Calculated properties

crystal; system; method; remark; barrier to diffuse 10 Å from its lowest-energy site [eV]
an extra Al atom in amorphous TiSi2O6; charge +3, mean over cells; r²SCAN+rVV10 on r²SCAN geometries; "not checked against measurements; a learned potential made the glass"; 3.11
interstitial K atom in porous organosilicate glass (SiCOH) with two methyls per three Si atoms; q = 0 e, averaged over the simulation cells; DD-PBE0 on r²SCAN geometries; "not checked against measurements; the glass is a bond-switching model; charge or spin leaves the guest in some cells"; 0.33
an extra K atom in amorphous La2O3; charge +1, mean over cells; HSE06 on r²SCAN geometries; "not checked against measurements; a learned potential made the glass; a lower path may be missing; a saddle is unconfirmed"; 3.24
interstitially incorporated Na in amorphous ZnSnO3; q = +1 e, averaged over the simulation cells; PBEsol on r²SCAN geometries; "not checked against measurements; a learned potential made the glass"; 1.85
an extra K atom in hydrogenated amorphous carbon (a-C:H) with 36% H; charge 0, mean over cells; DD-PBE0 on r²SCAN geometries; "not checked against measurements; the glass is a bond-switching model; charge or spin leaves the guest in some cells"; 1.48
an extra Li atom in amorphous Nb2O5; charge +1, mean over cells; HSE06 on r²SCAN geometries; "not checked against measurements; a learned potential made the glass"; 0.82
interstitial Cu atom in a-SiC:H with 42% H; q = 0 e, averaged over the simulation cells; r²SCAN+rVV10 on r²SCAN geometries; "not checked against measurements; the glass is a bond-switching model"; 1.83
interstitially incorporated Ru in amorphous Zn2SiO4; q = +2 e, averaged over the simulation cells; HSE06 on r²SCAN geometries; "not checked against measurements; a learned potential made the glass; a lower path may be missing"; 3.10
extra Al atom in organosilicate glass (SiCOH), CH2 bridge fraction 25%; q = +1 e, averaged over the simulation cells; PBEsol on r²SCAN geometries; "not checked against measurements; the glass is a bond-switching model"; 3.02
interstitially incorporated Al in amorphous HfO2; q = +3 e, averaged over the simulation cells; HSE06 on r²SCAN geometries; "not checked against measurements; a learned potential made the glass; may be too low, as a lower state was found; a lower path may be missing"; 3.81
interstitially incorporated Mo in amorphous Zr2Al2O7; q = 0 e, averaged over the simulation cells; HSE06 on r²SCAN geometries; "not checked against measurements; a learned potential made the glass; an electronic state is unsure"; 3.95
a-SiO2 with one OH per six Si and one extra In atom; q = +1 e, averaged over the simulation cells; DD-PBE0 on r²SCAN geometries; "not checked against measurements; the glass is a bond-switching model"; 1.08
an extra Ru atom in organosilicate glass (SiCOH) with two methyl groups to three Si; charge +1, mean over cells; DD-PBE0 on r²SCAN geometries; "not checked against measurements; the glass is a bond-switching model"; 0.67
interstitially incorporated K in amorphous GeO2; q = +1 e, averaged over the simulation cells; r²SCAN+rVV10 on r²SCAN geometries; "not checked against measurements; a learned potential made the glass"; 0.56
interstitial Al atom in normal-density a-SiO2 generated by bond switching; q = +1 e, averaged over the simulation cells; r²SCAN+rVV10 on r²SCAN geometries; "not checked against measurements; the glass is a bond-switching model; a lower path may be missing"; 1.99
added aluminum atom in amorphous SiOₓ at x = 1.5; q = +1 e, averaged over the simulation cells; PBEsol on r²SCAN geometries; "not checked against measurements; the glass is a bond-switching model"; 1.72